Formula	Space group	Method	Result
ordered Ga$_{0.8}$Al$_{0.2}$As	I-4m2	DFT (PBE)	density 4.762 g/cm³; mean distance to the nearest neighbour 2.487 Å; lattice constant a 4.069 Å; lattice constant c 28.66 Å; mean distance from the As site to its 4 nearest neighbours 2.489 Å
AlInSc$_2$O$_6$	R3	DFT (PBE)	density 4.800 g/cm³; mean distance to the nearest neighbour 2.000 Å; lattice constant a 5.297 Å; lattice constant c 14.00 Å; mean distance from the In site to its 6 nearest neighbours 2.213 Å
Bi$_6$LiSe$_8$	R-3	DFT (PBEsol)	density 7.719 g/cm³; mean distance to the nearest neighbour 2.845 Å; lattice constant a 8.890 Å; lattice constant c 17.84 Å; mean distance from the Bi site to its 9 nearest neighbours 3.202 Å
Sn$_2$Ge$_5$Te$_7$	C2/m	DFT (PBEsol)	density 6.538 g/cm³; mean distance to the nearest neighbour 2.948 Å; lattice constant a 18.49 Å; lattice constant b 4.246 Å; lattice constant c 10.43 Å; β of the conventional cell 112.1 °